compound; space group; functional; electronic permittivity; lowest optical vibration [cm⁻¹]; highest vibration at Γ, with the longitudinal shift [cm⁻¹]; largest principal refractive index; largest principal Born charge of W [e]; expt.
tungsten trioxide; Cc; r2SCAN meta-GGA; 4.39; 63; 1006; 2.10; 12.38; WO3 (P21/c): electronic permittivity 5 (300 K)